Computed values

A Sn dopant on an Al site (SnAl) in AlN (q = -1, w/o free-carrier scattering, directional avg.) was studied in PBEsol (partly with r2SCAN force constants) + T-matrix and Boltzmann transport (remark: the same calculation in r2SCAN missed its lab check on dopants that give free carriers; the defect's scattering is probably a little low), where its κL at 300 K with 1 × 10¹⁷ defects/cm³ equals 309 W/(m·K), its lattice component of the thermal conductivity at 300 K with 1 × 10¹⁸ defects per cm³ equals 290 W/(m·K), its κ_lat(300 K) at a defect concentration of 1×10¹⁹ cm⁻³ equals 216 W/(m·K) and its lattice thermal conductivity at 300 K for a defect concentration of 1 × 10²⁰ cm⁻³ equals 86.9 W/(m·K).
A Sc dopant on a Si site (ScSi) in 4H-CSi (4H polytype, quasicubic silicon site, -1 charge state, defect density 1 × 10²⁰ cm⁻³, without phonon-electron scattering, orientational average) was studied in HSE06 (partly with r2SCAN force constants) + T-matrix and Boltzmann transport (remark: the same calculation in r2SCAN missed its lab check on dopants that give free carriers; from a small supercell, whose images affect the defect strongly), where its LTC at 300 K with the defect modelled solely by its mass difference ΔM equals 370 W/(m·K).
Gd on a lattice site (GdC) in diamond (C) ([defect] = 1×10²⁰ cm⁻³, q = -1, ignoring scattering from mobile carriers) was studied in PBEsol (partly with r2SCAN force constants) + T-matrix and Boltzmann transport (remark: the same calculation in r2SCAN missed its lab check on dopants that give free carriers; from a small supercell, whose images affect the defect strongly), where its κph at 300 K for a 20 nm phonon-boundary scattering length equals 60.0 W/(m·K), its κph at 300 K for a 100 nm phonon-boundary scattering length equals 150 W/(m·K) and its κph at 300 K for a 1000 nm phonon-boundary scattering length equals 265 W/(m·K).
Within PBEsol (partly with r2SCAN force constants) + T-matrix and Boltzmann transport, interstitial H in wurtzite ZnO [P63mc] (charge +1, no free-carrier scattering, 1e20 defects/cm³, averaged over directions) (remark: the same calculation in r2SCAN missed its lab check on dopants that give free carriers; the defect's scattering is probably a little low; rough, as an atom is too loosely held to be harmonic) is found to have a κph at 300 K for a 20 nm phonon-boundary scattering length of 8.41 W/(m·K), a κph at 300 K for a 100 nm phonon-boundary scattering length of 14.2 W/(m·K) and a κph at 300 K for a 1000 nm phonon-boundary scattering length of 20.5 W/(m·K).
H on As's site in zinc-blende AlAs [F-43m] (neutral, H relaxed off the site, like an interstitial beside a vacancy, 1e20 defects/cm³) was studied in r2SCAN + T-matrix and Boltzmann transport (remark: this method missed its lab check), where its κph at 300 K for a 20 nm phonon-boundary scattering length equals 6.18 W/(m·K), its κph at 300 K for a 100 nm phonon-boundary scattering length equals 11.2 W/(m·K) and its κph at 300 K for a 1000 nm phonon-boundary scattering length equals 17.7 W/(m·K).
Within r2SCAN + T-matrix and Boltzmann transport, an interstitial Si atom (Siᵢ) in cubic BP (q = +2, without phonon-carrier scattering) (remark: this method missed its lab check on dopants that give free carriers) is found to have a κL at 300 K with 1 × 10¹⁷ defects/cm³ of 471 W/(m·K), a lattice component of the thermal conductivity at 300 K with 1 × 10¹⁸ defects per cm³ of 455 W/(m·K), a κ_lat(300 K) at a defect concentration of 1×10¹⁹ cm⁻³ of 366 W/(m·K), a lattice thermal conductivity at 300 K for a defect concentration of 1 × 10²⁰ cm⁻³ of 195 W/(m·K) and a lattice thermal conductivity at 300 K for a defect concentration of 1 × 10²¹ cm⁻³ of 77.8 W/(m·K).
Interstitial Mg in α-Al2O3 [R-3c] (charge +2, no free-carrier scattering, averaged over directions) was studied in PBEsol (partly with r2SCAN force constants) + T-matrix and Boltzmann transport (remark: the same calculation in r2SCAN missed its lab check on dopants that give free carriers; the defect's scattering is probably a little low), where its κL at 300 K with 1 × 10¹⁷ defects/cm³ equals 36.5 W/(m·K), its lattice component of the thermal conductivity at 300 K with 1 × 10¹⁸ defects per cm³ equals 36.4 W/(m·K), its κ_lat(300 K) at a defect concentration of 1×10¹⁹ cm⁻³ equals 35.5 W/(m·K), its lattice thermal conductivity at 300 K for a defect concentration of 1 × 10²⁰ cm⁻³ equals 29.9 W/(m·K) and its lattice thermal conductivity at 300 K for a defect concentration of 1 × 10²¹ cm⁻³ equals 17.6 W/(m·K).
Fe on Ga's site in beta-Ga2O3 [C2/m] (octahedral Ga site, neutral, 5 unpaired electrons, averaged over directions) was studied in r2SCAN + T-matrix and Boltzmann transport (remark: this method missed its lab check; leaves out scattering by the defect's spin or reorientation; the change in the bonds probably reaches beyond the atoms calculated), where its κL at 300 K with 1 × 10¹⁷ defects/cm³ equals 18.7 W/(m·K), its lattice component of the thermal conductivity at 300 K with 1 × 10¹⁸ defects per cm³ equals 18.7 W/(m·K), its κ_lat(300 K) at a defect concentration of 1×10¹⁹ cm⁻³ equals 18.7 W/(m·K), its lattice thermal conductivity at 300 K for a defect concentration of 1 × 10²⁰ cm⁻³ equals 18.6 W/(m·K) and its lattice thermal conductivity at 300 K for a defect concentration of 1 × 10²¹ cm⁻³ equals 17.7 W/(m·K).
A Cl dopant on a N site (ClN) in zinc-blende BN ([defect] = 1×10²⁰ cm⁻³, q = +2, ignoring scattering from mobile carriers) was studied in PBEsol (partly with r2SCAN force constants) + T-matrix and Boltzmann transport (remark: the same calculation in r2SCAN missed its lab check on dopants that give free carriers; the defect's scattering is probably a little low; from a small supercell, whose images affect the defect strongly), where its LTC at 300 K with the defect modelled solely by changes in interatomic force constants equals 635 W/(m·K).
Ga on In's site in bixbyite In2O3 [Ia-3] (S6-symmetric In site, neutral) was studied in PBEsol (partly with r2SCAN force constants) + T-matrix and Boltzmann transport (remark: the same calculation in r2SCAN missed its lab check), where its κL at 300 K with 1 × 10¹⁷ defects/cm³ equals 12.8 W/(m·K), its lattice component of the thermal conductivity at 300 K with 1 × 10¹⁸ defects per cm³ equals 12.8 W/(m·K), its κ_lat(300 K) at a defect concentration of 1×10¹⁹ cm⁻³ equals 12.8 W/(m·K), its lattice thermal conductivity at 300 K for a defect concentration of 1 × 10²⁰ cm⁻³ equals 12.4 W/(m·K) and its lattice thermal conductivity at 300 K for a defect concentration of 1 × 10²¹ cm⁻³ equals 10.5 W/(m·K).
Within HSE06 (partly with r2SCAN force constants) + T-matrix and Boltzmann transport, a Ti dopant on an Al site (TiAl) in zinc-blende AlP [F-43m, #216] ([defect] = 1×10²⁰ cm⁻³, q = +1, ignoring scattering from mobile carriers) (remark: the same calculation in r2SCAN missed its lab check on dopants that give free carriers; the defect's scattering is probably a little low) is found to have a κph at 300 K for a 20 nm phonon-boundary scattering length of 11.1 W/(m·K), a κph at 300 K for a 100 nm phonon-boundary scattering length of 23.1 W/(m·K) and a κph at 300 K for a 1000 nm phonon-boundary scattering length of 40.7 W/(m·K).
An interstitial Li atom (Liᵢ) in GaN (defect charge +1, conc. 1E20 cm-3, w/o free-carrier scattering, directional avg.) was studied in PBEsol (partly with r2SCAN force constants) + T-matrix and Boltzmann transport (remark: the same calculation in r2SCAN missed its lab check on dopants that give free carriers; the defect's scattering is probably a little low), where its κph at 300 K for a 20 nm phonon-boundary scattering length equals 16.6 W/(m·K), its κph at 300 K for a 100 nm phonon-boundary scattering length equals 39.0 W/(m·K) and its κph at 300 K for a 1000 nm phonon-boundary scattering length equals 83.6 W/(m·K).
A Ge dopant on a Sb site (GeSb) in GaSb ([defect] = 1×10²⁰ cm⁻³, q = -1, ignoring scattering from mobile carriers) was studied in PBEsol (partly with r2SCAN force constants) + T-matrix and Boltzmann transport (remark: the same calculation in r2SCAN missed its lab check on dopants that give free carriers; the defect's scattering is probably a little low; the host's gap nearly or wholly closes in this functional), where its κph at 300 K for a 20 nm phonon-boundary scattering length equals 3.81 W/(m·K), its κph at 300 K for a 100 nm phonon-boundary scattering length equals 8.35 W/(m·K) and its κph at 300 K for a 1000 nm phonon-boundary scattering length equals 16.8 W/(m·K).
Within HSE06 (partly with r2SCAN force constants) + T-matrix and Boltzmann transport, a Zr dopant on an In site (ZrIn) in AsIn (q = +1, without phonon-carrier scattering) (remark: the same calculation in r2SCAN missed its lab check on dopants that give free carriers; the defect's scattering is probably a little low) is found to have a κL at 300 K with 1 × 10¹⁷ defects/cm³ of 27.2 W/(m·K), a lattice component of the thermal conductivity at 300 K with 1 × 10¹⁸ defects per cm³ of 27.0 W/(m·K), a κ_lat(300 K) at a defect concentration of 1×10¹⁹ cm⁻³ of 25.1 W/(m·K), a lattice thermal conductivity at 300 K for a defect concentration of 1 × 10²⁰ cm⁻³ of 16.9 W/(m·K) and a lattice thermal conductivity at 300 K for a defect concentration of 1 × 10²¹ cm⁻³ of 7.82 W/(m·K).
Within HSE06 (partly with r2SCAN force constants) + T-matrix and Boltzmann transport, C on In's site in zinc-blende InP [F-43m] (neutral, 1 unpaired electron, C relaxed off the site, 1e20 defects/cm³) (remark: the same calculation in r2SCAN missed its lab check; leaves out scattering by the defect's spin or reorientation) is found to have a κph at 300 K for a 20 nm phonon-boundary scattering length of 3.38 W/(m·K), a κph at 300 K for a 100 nm phonon-boundary scattering length of 6.74 W/(m·K) and a κph at 300 K for a 1000 nm phonon-boundary scattering length of 13.0 W/(m·K).
Within r2SCAN + T-matrix and Boltzmann transport, an interstitial H atom (Hᵢ) in AsGa (q = +1, without phonon-carrier scattering) (remark: this method missed its lab check on dopants that give free carriers; the defect's scattering is probably a little low; rough, as an atom is too loosely held to be harmonic) is found to have a κL at 300 K with 1 × 10¹⁷ defects/cm³ of 42.5 W/(m·K), a lattice component of the thermal conductivity at 300 K with 1 × 10¹⁸ defects per cm³ of 42.1 W/(m·K), a κ_lat(300 K) at a defect concentration of 1×10¹⁹ cm⁻³ of 38.9 W/(m·K), a lattice thermal conductivity at 300 K for a defect concentration of 1 × 10²⁰ cm⁻³ of 27.2 W/(m·K) and a lattice thermal conductivity at 300 K for a defect concentration of 1 × 10²¹ cm⁻³ of 12.1 W/(m·K).
A Ta dopant on a Ge site (TaGe) in zinc-blende GeSi (ordered configuration, -1 charge state, 2 unpaired spins, carrier scattering excluded, defect density 1e20 cm⁻³) was studied in HSE06 (partly with r2SCAN force constants) + T-matrix and Boltzmann transport (remark: the same calculation in r2SCAN missed its lab check on dopants that give free carriers; leaves out scattering by the defect's spin or reorientation; from a small supercell, whose images affect the defect strongly; the real, disordered material conducts heat much less well), where its κph at 300 K for a 20 nm phonon-boundary scattering length equals 7.26 W/(m·K), its κph at 300 K for a 100 nm phonon-boundary scattering length equals 13.7 W/(m·K) and its κph at 300 K for a 1000 nm phonon-boundary scattering length equals 22.3 W/(m·K).
Interstitial H in wurtzite InN [P63mc] (charge +1, no free-carrier scattering, 1e20 defects/cm³, averaged over directions) was studied in PBEsol (partly with r2SCAN force constants) + T-matrix and Boltzmann transport (remark: the same calculation in r2SCAN missed its lab check on dopants that give free carriers; the defect's scattering is probably a little low; from a small supercell, whose images affect the defect strongly; the host's gap nearly or wholly closes in this functional; rough, as an atom is too loosely held to be harmonic), where its κph at 300 K for a 20 nm phonon-boundary scattering length equals 9.72 W/(m·K), its κph at 300 K for a 100 nm phonon-boundary scattering length equals 21.3 W/(m·K) and its κph at 300 K for a 1000 nm phonon-boundary scattering length equals 39.3 W/(m·K).
Within PBEsol (partly with r2SCAN force constants) + T-matrix and Boltzmann transport, an Au dopant on an In site (AuIn) in rhombohedral GaInO₄Zn [R3m, #160] (ordered structure, +2 charge state, defect concentration 1×10²⁰ cm⁻³, electron-phonon scattering neglected) (remark: the same calculation in r2SCAN missed its lab check on dopants that give free carriers; the defect's scattering is probably a little low; the change in the bonds probably reaches beyond the atoms calculated; the real, disordered material conducts heat much less well) is found to have an in-plane (⊥ c) lattice thermal conductivity at 300 K of 21.2 W/(m·K) and a κph(300 K) along c of 16.3 W/(m·K).
Within PBEsol (partly with r2SCAN force constants) + T-matrix and Boltzmann transport, Cl on O's site in MgO [Fm-3m] (charge +1, no free-carrier scattering, 1e20 defects/cm³) (remark: the same calculation in r2SCAN missed its lab check on dopants that give free carriers) is found to have a LTC at 300 K with the defect modelled solely by its mass difference ΔM of 50.5 W/(m·K).
Within PBEsol (partly with r2SCAN force constants) + T-matrix and Boltzmann transport, an interstitial Ni atom (Niᵢ) in m-HfO₂ (defect charge +2, conc. 1E20 cm-3, w/o free-carrier scattering, directional avg.) (remark: the same calculation in r2SCAN missed its lab check on dopants that give free carriers; the defect's scattering is probably a little low; the host's anharmonic force constants fit less well than usual) is found to have a κph at 300 K for a 20 nm phonon-boundary scattering length of 4.73 W/(m·K), a κph at 300 K for a 100 nm phonon-boundary scattering length of 7.26 W/(m·K) and a κph at 300 K for a 1000 nm phonon-boundary scattering length of 10.1 W/(m·K).